First-principles data

Calculations on C3CaEu4P2 (Pnma, orthorhombic) with r2SCAN meta-GGA yield a site magnetic moment (max.) of 6.75 μB, a saturation magnetic polarisation Js of 1.59 T and an energy advantage of parallel spin alignment over the best alternative arrangement of 9 meV per magnetic atom.
Calculations on B2HfNiO6 (P2/c, monoclinic) with r²SCAN+U yield a site magnetic moment (max.) of 1.74 μB, a saturation magnetic polarisation Js of 0.00 T and an energy advantage of parallel spin alignment over the best alternative arrangement of -3 meV per magnetic atom.